ordered Sc4.5In1.5N [P-3m1], substitutional bismuth impurity at the indium site (site 2 of 2), 1 out of 6 by PET-OMat-S (machine-learned potential) => energy of substitution 0.3 eV